crystal, system, theory, remark, result
self-supported h-BN sheet one atomic layer thick, "one impact of a neutral 25 eV Xe atom, incident along the normal, aimed at a point 0.1 Å from the highest B atom, on a line that passes 0.10 Å from B at the top and 1.38 Å from N at the top, slab at 0 K, at the moment of the greatest force on the projectile", r²SCAN molecular dynamics, "one trajectory, not a mean", force felt by the impacting particle 18.3 eV/Å; distance from the impinging particle to its closest boron neighbor 1.88 Å; projectile depth d below the host's uppermost atom (d < 0 above it) -1.53 Å; kinetic energy E_kin of the bombarding particle 12.62 eV
a-SiO₂ with F (reconstructed), "one impact of a neutral 50 eV Ar atom, incident at 30° from the normal, on a line that passes 1.22 Å from F at the top and 0.88 Å from O 3.1 Å below the top, slab at 0 K, at the moment of the greatest force on the projectile", r²SCAN molecular dynamics, "one trajectory, not a mean; a learned potential made the glass", force felt by the impacting particle 34.4 eV/Å; distance from the impinging particle to its closest silicon neighbor 1.65 Å; projectile depth d below the host's uppermost atom (d < 0 above it) 1.67 Å; kinetic energy E_kin of the bombarding particle 19.79 eV
amorphous HfO2 with 6.7 OH per nm², "one impact of a neutral 25 eV Ar atom, incident along the normal, on a line that passes 1.81 Å from H 0.8 Å below the top and 1.95 Å from O 1.2 Å below the top, slab at 0 K, at the moment of the greatest force on the projectile", r²SCAN molecular dynamics, "one trajectory, not a mean; a learned potential made the glass", force felt by the impacting particle 27.0 eV/Å; distance from the impinging particle to its closest hafnium neighbor 1.87 Å; projectile depth d below the host's uppermost atom (d < 0 above it) 3.12 Å
clean W(100), "one impact of a neutral 25 eV He atom, incident along the normal, on a line that passes 1.81 Å from W at the top and 1.89 Å from W at the top, slab at 0 K, at the moment of the greatest force on the projectile", r²SCAN molecular dynamics, "one trajectory, not a mean", force felt by the impacting particle 90.3 eV/Å; distance from the impinging particle to its closest tungsten neighbor 1.02 Å; projectile depth d below the host's uppermost atom (d < 0 above it) 3.88 Å
bare MgO(100) surface, "one impact of a neutral 15 eV Ar atom, incident along the normal, aimed at a point 0.1 Å from the highest atom, which is O, on a line that passes 0.09 Å from O at the top and 0.10 Å from Mg 2.1 Å below the top, slab at 0 K, at the moment of the greatest force on the projectile", r²SCAN molecular dynamics, "one trajectory, not a mean", force felt by the impacting particle 15.6 eV/Å; distance from the impinging particle to its closest oxygen neighbor 1.80 Å; projectile depth d below the host's uppermost atom (d < 0 above it) -1.48 Å
restructured amorphous Si₃N₄ with fluorine and NH, "one impact of a neutral 25 eV He atom, incident along the normal, aimed at a point 0.1 Å from the highest Si atom, on a line that passes 0.69 Å from F 0.6 Å above the top and 0.10 Å from Si 0.8 Å below the top, slab at 0 K, at the moment of the greatest force on the projectile", r²SCAN molecular dynamics, "one trajectory, not a mean; a learned potential made the glass", force felt by the impacting particle 41.9 eV/Å; distance from the impinging particle to its closest fluorine neighbor 1.00 Å; projectile depth d below the host's uppermost atom (d < 0 above it) -1.19 Å; kinetic energy E_kin of the bombarding particle 12.25 eV
bare Mo(110), "one impact of a neutral 5 eV F atom, incident along the normal, on a line that passes 0.87 Å from Mo at the top and 0.84 Å from Mo 2.1 Å below the top, slab at 0 K, at the moment of the greatest force on the projectile", r²SCAN molecular dynamics, "one trajectory, not a mean", force felt by the impacting particle 34.2 eV/Å; distance from the impinging particle to its closest molybdenum neighbor 1.46 Å; projectile depth d below the host's uppermost atom (d < 0 above it) -1.14 Å; kinetic energy E_kin of the bombarding particle 2.86 eV